Computed values

Q: What does r2SCAN+rVV10 give for the band of the bend of OH bonded to Si (mixed with the Si-O stretch of OH bonded to Si; motion of the slab's own bonds; the higher in wavenumber of 2 such; 4 modes per cell) at the reacting site before the step O-SiMe3* + WF6 → O-WF5* + SiMe3F (earlier: SiMe3(NMe2) binds at O-H and loses NMe2 as HNMe2) on α-cristobalite SiO2(101) with 4.9 single silanols per nm² (1.6 nm² cell)?
A: The proportion of the band due to the named motion is 55 %.